DFT results

Crystal; Theory; Remark; 0 K thermochemical limit for the reaction [eV]
gas-phase electron-impact dissociative ionization SnCl3(NCO) + e⁻ → Cl⁺ + SnCl2(NCO) + 2e⁻; B2GP-PLYP-D3(BJ)//ωB97X-D3(BJ); not checked against measurements; 16.42
gas-phase electron–SbOBr collision process yielding the SbO⁺ fragment ion, a neutral Br atom and 2 free electrons; ωB97M-V//ωB97X-D3(BJ); not checked against measurements; 10.89
gas-phase ion-pair dissociation e⁻ + InBr3 → InBr2⁺ + Br⁻ + e⁻; CCSD(T)//ωB97X-D3(BJ); not checked against measurements; 7.70
the gas-phase dissociative electron attachment e⁻ + PdCp(NH2) → PdCp⁻ (rearranged) + NH2; PBE0-D3(BJ)//ωB97X-D3(BJ); not checked against measurements; 0.94
TaF5⁺ + TaF5 + 2e⁻ product channel of electron collisions with (TaF5)2 in the gas phase; B2GP-PLYP-D3(BJ)//ωB97X-D3(BJ); not checked against measurements; 14.70
ionizing electron–As(NH2)2 collision producing As(NH2) + NH2⁺ + 2e in the gas phase; PBE0-D3(BJ)//ωB97X-D3(BJ); "not checked against measurements; a ground state's spin is unsure"; 13.88